Task: estimate the HSE06 result for AcNbO4 (No. 141).
Answer: calculated minimum vertical gap between the valence and conduction bands 6.10 eV, density 6.03 g cm⁻³ and ΔE vs. competing phases 39 meV atom⁻¹

Q: What does HSE06 give for Na4ScO2F3 (No. 166)?
A: The calculated minimum vertical gap between the valence and conduction bands is 6.18 eV.